DFT results

compound, space group, functional, remark, result
C₅H₁₀ClNO, P2₁2₁2₁, r²SCAN+SOC, -, valence spin splitting 4 meV; conduction spin splitting 0.00 meV
Sr2PdPt3Ga4, P-4m2, r²SCAN, "metallic, and in good metals electrons carry most of the heat", bulk over shear modulus 5.28; longitudinal sound speed 3.66 km/s; transverse sound speed 1.42 km/s; mean sound speed 1.61 km/s; Debye temperature 177 K; minimum lattice thermal conductivity 0.49 W/(m K)